First-principles data

crystal, case, functional, remark, result
amorphous In-Ga-Zn oxide (In:Ga:Zn = 1:2:1), "O atom (bonded to 1 In, 2 Ga and 1 Zn; 2.98 Å from the defect) at interstitial H (charge -1; as H on metal; nearest metals Ga at 1.5 Å, Ga at 2.6 Å, Ga at 2.8 Å, Ga at 3.4 Å and Zn at 3.4 Å)", DFT (r2SCAN), "not checked against measurements; a learned potential made the glass; usually not the lowest form at this charge; includes a lasting rearrangement of the glass; without the cell's charged background, about 0.2 eV higher per unit of positive charge; with the core hole its sign may differ", initial-state O 1s binding-energy shift (relative to its element's mean in the defect-free film) 0.01 eV; initial-state O 1s binding-energy shift (relative to the same atom without the defect) 0.28 eV
"perovskite-type SrZrO3 with 1 Zr and 1 vacancy, both on the Sr sublattice, per 8 formula units", "most stable configuration found, relaxed to zero stress, Pmm2, apc ≤ bpc ≤ cpc, single-domain at 0 K, fixed strain", DFT (PBEsol), "not checked against measurements; the cell is polar, so this may be a frozen ferroelectric's response", permittivity between fields of ±1 MV/cm (along a) 53.3; polarization induced by 1 MV/cm (along a) 4.63 μC/cm²; energy density stored at 1 MV/cm (along a) 2.29 J/cm³